Q: What does r2SCAN give for LaY2Ga (P4/mmm)?
A: The minimum Y–Ga interatomic distance is 3.11 Å and the minimum La–Y interatomic distance is 3.65 Å.

Task: estimate the r²SCAN+U+rVV10 result for CuBr2·4H2O (#14).
Answer: per-atom electron population of the occupied Cu(3d) states 9.3, occupied Cu 3d band centre relative to the VBM -3.57 eV, per-atom electron population of the occupied O(2p) states 5.0, occupied O 2p band centre relative to the VBM -5.20 eV, per-atom electron population of the occupied H(1s) states 0.4 and occupied H 1s band centre relative to the VBM -7.92 eV